{"compound": "orthorhombic LaRhNiP2", "space_group": "Cmme", "system": "point defect Co_Ni, on 1 of 6 sublattice sites", "method": "TM", "density of states within about 0.4 eV of the Fermi level [states/eV per atom]": 0.467}